* Si-Si bond cleavage in SiF3-SiH(SiH3)2 (a cluster model of silicon) by OH⁻ in aqueous solution, 3 extra explicit H2O, [etchant] = 1 M, associative pathway: ωB97M-V/SMD//B3LYP-D4 (remark: this method missed its lab check) gas-phase electronic part of the Gibbs energy barrier at 25 °C 10.9 kJ/mol, continuum solvation part of the Gibbs energy barrier at 25 °C 45.8 kJ/mol, zero-point part of the Gibbs energy barrier at 25 °C -5.9 kJ/mol, thermal enthalpy part of the Gibbs energy barrier at 25 °C -2.5 kJ/mol, entropic (-TΔS) part of the Gibbs energy barrier at 25 °C 5.0 kJ/mol
* Zn–O cleavage by H3PO4(aq) in Zn(OH)(H2O)2–OGa(OH)2(H2O) (In, Ga, Zn or Sn oxide model cluster, e.g. for IGZO or ITO), 3 additional explicit waters, etchant concentration 1 mol/L, via initial coordination of the entering group to the metal: ωB97M-V/SMD//B3LYP-D4 (remark: this method missed its lab check; the metal has fewer neighbors than in many solids, so may react far more easily than its film; the metal may hold too few waters; ωB97M-V's barriers on metals are below measured ones; forms with a further bridge, which can be much lower, were left out) gas-phase electronic part of the Gibbs energy barrier at 25 °C 16.0 kJ/mol, continuum solvation part of the Gibbs energy barrier at 25 °C 12.0 kJ/mol, zero-point part of the Gibbs energy barrier at 25 °C 0.3 kJ/mol, thermal enthalpy part of the Gibbs energy barrier at 25 °C -6.1 kJ/mol, entropic (-TΔS) part of the Gibbs energy barrier at 25 °C 11.4 kJ/mol
* aqueous-phase silicon–nitrogen bond scission by two HF in silicon nitride modeled as the Si(NH2)F2-NHSiH3 cluster, with 3 extra water molecules treated explicitly, 1 mol L⁻¹ preassembled etchant, via an associative pathway: ωB97M-V/SMD//B3LYP-D4 (remark: this method missed its lab check; probably overstates the barrier, as another protonated group would leave first; rough, as its top isn't a saddle; ωB97M-V's Si-N barriers are far below those from measured etch rates) gas-phase electronic part of the Gibbs energy barrier at 25 °C 54.3 kJ/mol, continuum solvation part of the Gibbs energy barrier at 25 °C 12.6 kJ/mol, zero-point part of the Gibbs energy barrier at 25 °C -11.3 kJ/mol, thermal enthalpy part of the Gibbs energy barrier at 25 °C 3.0 kJ/mol, entropic (-TΔS) part of the Gibbs energy barrier at 25 °C -7.6 kJ/mol
* the aqueous cleavage of the Si-H bond of SiH2(GeH3)-H (a cluster model of SiGe) by HF with H3O⁺, 3 further explicit waters, etchant at 1 mol/L, its parts already together, direct path with no adduct: ωB97M-V/SMD//B3LYP-D4 (remark: this method missed its lab check) gas-phase electronic part of the Gibbs energy barrier at 25 °C 55.7 kJ/mol, continuum solvation part of the Gibbs energy barrier at 25 °C -10.7 kJ/mol, zero-point part of the Gibbs energy barrier at 25 °C 3.5 kJ/mol, thermal enthalpy part of the Gibbs energy barrier at 25 °C 0.1 kJ/mol, entropic (-TΔS) part of the Gibbs energy barrier at 25 °C 49.4 kJ/mol
* rupture of the Si–N linkage of Si(OH)3–NHSi(NH2)3 (a molecular model of silicon nitride) by HF and H3O⁺ acting together in water, with 3 extra water molecules treated explicitly, 1 mol L⁻¹ preassembled etchant, via an associative pathway: ωB97M-V/SMD//B3LYP-D4 (remark: this method missed its lab check; ωB97M-V's Si-N barriers are far below those from measured etch rates) gas-phase electronic part of the Gibbs energy barrier at 25 °C -59.3 kJ/mol, continuum solvation part of the Gibbs energy barrier at 25 °C 96.0 kJ/mol, zero-point part of the Gibbs energy barrier at 25 °C -6.2 kJ/mol, thermal enthalpy part of the Gibbs energy barrier at 25 °C -2.7 kJ/mol, entropic (-TΔS) part of the Gibbs energy barrier at 25 °C 7.0 kJ/mol
* W-O bond breaking by NH3(aq) in WO3 modeled as a WO2(OH)-OWO2OH cluster, 3 additional explicit waters, etchant concentration 1 mol/L, via initial coordination of the entering group to the metal: ωB97M-V/SMD//B3LYP-D4 (remark: this method missed its lab check; the metal has fewer neighbors than in many solids, so may react far more easily than its film; the metal may hold too few waters; ωB97M-V's barriers on metals are below measured ones; forms with a further bridge, which can be much lower, were left out) gas-phase electronic part of the Gibbs energy barrier at 25 °C 48.8 kJ/mol, continuum solvation part of the Gibbs energy barrier at 25 °C 18.4 kJ/mol, zero-point part of the Gibbs energy barrier at 25 °C -11.1 kJ/mol, thermal enthalpy part of the Gibbs energy barrier at 25 °C 1.9 kJ/mol, entropic (-TΔS) part of the Gibbs energy barrier at 25 °C -4.3 kJ/mol
* the aqueous cleavage of the Si-O bond of Si(OH)2F-OH by F⁻, 3 further explicit waters, etchant at 1 mol/L, associative path: ωB97M-V/SMD//B3LYP-D4 (remark: this method missed its lab check) gas-phase electronic part of the Gibbs energy barrier at 25 °C -77.8 kJ/mol, continuum solvation part of the Gibbs energy barrier at 25 °C 75.2 kJ/mol, zero-point part of the Gibbs energy barrier at 25 °C 13.3 kJ/mol, thermal enthalpy part of the Gibbs energy barrier at 25 °C -9.1 kJ/mol, entropic (-TΔS) part of the Gibbs energy barrier at 25 °C 73.1 kJ/mol
* neutral hydrolysis in water of the Zr–O bond in the Zr silicate cluster model Zr(OSiH3)2(OH)–OSiH3, neat H₂O, hydrolytic route, 3 added explicit H₂O: ωB97M-V/SMD//B3LYP-D4 (remark: this method missed its lab check; the metal has fewer neighbors than in many solids, so may react far more easily than its film; the metal may hold too few waters; ωB97M-V's barriers on metals are below measured ones; forms with a further bridge, which can be much lower, were left out) gas-phase electronic part of the Gibbs energy barrier at 25 °C 36.6 kJ/mol, continuum solvation part of the Gibbs energy barrier at 25 °C 15.0 kJ/mol, zero-point part of the Gibbs energy barrier at 25 °C -3.1 kJ/mol, thermal enthalpy part of the Gibbs energy barrier at 25 °C -2.9 kJ/mol, entropic (-TΔS) part of the Gibbs energy barrier at 25 °C 6.3 kJ/mol
* Si-Si scission by F⁻(aq) (Si model cluster: SiH2(SiH3)-SiH3), without additional explicit water molecules, etchant 1 mol L⁻¹, associative route: ωB97M-V/SMD//B3LYP-D4 (remark: this method missed its lab check; rough, as its top isn't a saddle; with so few waters the barrier may be far off) gas-phase electronic part of the Gibbs energy barrier at 25 °C 79.5 kJ/mol, continuum solvation part of the Gibbs energy barrier at 25 °C -24.3 kJ/mol, zero-point part of the Gibbs energy barrier at 25 °C -3.1 kJ/mol, thermal enthalpy part of the Gibbs energy barrier at 25 °C -0.6 kJ/mol, entropic (-TΔS) part of the Gibbs energy barrier at 25 °C -0.3 kJ/mol
* the aqueous cleavage of the Si-O bond of Si(OH)3-OSi(OSiH3)3 (a cluster model of SiO2) by water, 3 further explicit waters, in pure water, associative path: ωB97M-V/SMD//B3LYP-D4 (remark: this method missed its lab check) gas-phase electronic part of the Gibbs energy barrier at 25 °C -5.3 kJ/mol, continuum solvation part of the Gibbs energy barrier at 25 °C 16.4 kJ/mol, zero-point part of the Gibbs energy barrier at 25 °C 8.9 kJ/mol, thermal enthalpy part of the Gibbs energy barrier at 25 °C -7.1 kJ/mol, entropic (-TΔS) part of the Gibbs energy barrier at 25 °C 64.2 kJ/mol
* the aqueous cleavage of the Sn-N bond of Sn(OH)3-NHSn(OH)3 (a cluster model of the oxidised surface of a nitride of Sn) by acid hydrolysis with H3O⁺, 3 further explicit waters, etchant at 1 mol/L, hydrolysis: ωB97M-V/SMD//B3LYP-D4 (remark: this method missed its lab check; rough, as its top isn't a saddle; the metal has fewer neighbors than in many solids, so may react far more easily than its film; the metal may hold too few waters; ωB97M-V's barriers on metals are below measured ones; forms with a further bridge, which can be much lower, were left out) gas-phase electronic part of the Gibbs energy barrier at 25 °C 44.0 kJ/mol, continuum solvation part of the Gibbs energy barrier at 25 °C 24.5 kJ/mol, zero-point part of the Gibbs energy barrier at 25 °C -4.0 kJ/mol, thermal enthalpy part of the Gibbs energy barrier at 25 °C -2.6 kJ/mol, entropic (-TΔS) part of the Gibbs energy barrier at 25 °C 5.0 kJ/mol
* wet-chemical oxidation of the Si-C bond of the low-k organosilicate model cluster Si(OSiH3)2(OH)-CH3 by H2O2 with F⁻ in water, 3 additional explicit water molecules, 1 M preassociated etchant, stepwise oxidation: ωB97M-V/SMD//B3LYP-D4 (remark: this method missed its lab check; probably too high, as this functional overestimates saddles with a long O-O bond) gas-phase electronic part of the Gibbs energy barrier at 25 °C 4.5 kJ/mol, continuum solvation part of the Gibbs energy barrier at 25 °C 84.2 kJ/mol, zero-point part of the Gibbs energy barrier at 25 °C 10.1 kJ/mol, thermal enthalpy part of the Gibbs energy barrier at 25 °C -5.7 kJ/mol, entropic (-TΔS) part of the Gibbs energy barrier at 25 °C 69.5 kJ/mol